Simulation summary

crystal, symmetry, case, theory, remark, result
orthorhombic MgSi2B12, "Pnma, no. 62", positive charge carriers (holes), r2SCAN with spin–orbit coupling, -, Seebeck coefficient at 300 K (doping 1e+18 per cm³) 642 μV/K; Seebeck coefficient at 300 K (doping 1e+19 per cm³) 443 μV/K; Seebeck coefficient at 300 K (doping 1e+20 per cm³) 244 μV/K; Seebeck coefficient at 300 K (doping 1e+21 per cm³) 62 μV/K
YP3O9, Cc, holes, r2SCAN with spin–orbit coupling, "The holes are so heavy that they may hop rather than move in bands, which the calculation assumes", Seebeck coefficient at 300 K (doping 1e+18 per cm³) 740 μV/K; Seebeck coefficient at 300 K (doping 1e+19 per cm³) 542 μV/K; Seebeck coefficient at 300 K (doping 1e+20 per cm³) 344 μV/K; Seebeck coefficient at 300 K (doping 1e+21 per cm³) 147 μV/K
rhombohedral sodium neodymium sulfide NaNdS2, "R-3m, no. 166", positive charge carriers (holes), r2SCAN with spin–orbit coupling, -, Seebeck coefficient at 300 K (doping 1e+18 per cm³) 650 μV/K; Seebeck coefficient at 300 K (doping 1e+19 per cm³) 451 μV/K; Seebeck coefficient at 300 K (doping 1e+20 per cm³) 255 μV/K; Seebeck coefficient at 300 K (doping 1e+21 per cm³) 88 μV/K
SrBiF5, C2/c, electrons, HSE06 with spin–orbit coupling, -, Seebeck coefficient at 300 K (doping 1e+18 per cm³) -699 μV/K; Seebeck coefficient at 300 K (doping 1e+19 per cm³) -500 μV/K; Seebeck coefficient at 300 K (doping 1e+20 per cm³) -302 μV/K; Seebeck coefficient at 300 K (doping 1e+21 per cm³) -110 μV/K
tetragonal ordered MgSe0.5S0.5, "P-4m2, no. 115", conduction electrons, HSE06 with spin–orbit coupling, -, Seebeck coefficient at 300 K (doping 1e+18 per cm³) -319 μV/K; Seebeck coefficient at 300 K (doping 1e+19 per cm³) -140 μV/K; Seebeck coefficient at 300 K (doping 1e+20 per cm³) -38 μV/K
tetragonal AgGaSiO4, "I-4, no. 82", positive charge carriers (holes), r2SCAN with spin–orbit coupling, "The holes are so heavy that they may hop rather than move in bands, which the calculation assumes", Seebeck coefficient at 300 K (doping 1e+18 per cm³) 772 μV/K; Seebeck coefficient at 300 K (doping 1e+19 per cm³) 574 μV/K; Seebeck coefficient at 300 K (doping 1e+20 per cm³) 377 μV/K; Seebeck coefficient at 300 K (doping 1e+21 per cm³) 191 μV/K
monoclinic SbPO4, "P2_1/m, no. 11", conduction electrons, HSE06 with spin–orbit coupling, -, Seebeck coefficient at 300 K (doping 1e+18 per cm³) -666 μV/K; Seebeck coefficient at 300 K (doping 1e+19 per cm³) -468 μV/K; Seebeck coefficient at 300 K (doping 1e+20 per cm³) -277 μV/K; Seebeck coefficient at 300 K (doping 1e+21 per cm³) -120 μV/K
orthorhombic cesium sulfide Cs2S2, "Immm, no. 71", positive charge carriers (holes), r2SCAN with spin–orbit coupling, -, Seebeck coefficient at 300 K (doping 1e+18 per cm³) 556 μV/K; Seebeck coefficient at 300 K (doping 1e+19 per cm³) 359 μV/K; Seebeck coefficient at 300 K (doping 1e+20 per cm³) 174 μV/K; Seebeck coefficient at 300 K (doping 1e+21 per cm³) 54 μV/K